Calculated properties

Compound, Symmetry, Case, measured, Theory, Theoretical bandgap energy [eV]
ScTiTa₂O₈, P2, keeping the LuScTa₂O₈ lattice, -, mBEEF, 0.6
silicon ditelluride, I4/mcm, at p = 3 GPa, -, SCAN, 0.0
γ-tellurium dioxide, -, +1% [001] uniaxial strain, unstrained TeO2 (amorphous): optical gap = 3.79 eV (UV optical absorption), SG4, 2.9
TaRh, P2₁/m, -, "TaRh (phase not stated): band gap = 0 eV (a metal, no gap)", M06-SX, 0.0
CdGe₃Se₂Te₂, R3m, -, -, HSE06 hybrid DFT, 0.7
Sn₂TiS₃Te₃, P3m1, -, -, HSE12, 0.0
SbPbF7, P-1, -, -, rVV10, 3.5
CdHg2Zn2S5, R3m, at 4 GPa, -, HSE06 hybrid DFT, 1.3